Simulation summary

[PBEsol] hexagonal delafossite copper scandium oxide: energy of formation = -2.44 eV/atom
[PET-MAD-S 1.6 (machine-learned potential)] SnSiGe2O8 (space group P2/m), +3.38% shear strain between [001] and [010]: energy relative to the unstrained cell = 5.039 meV/atom, shear stress = 4.978 GPa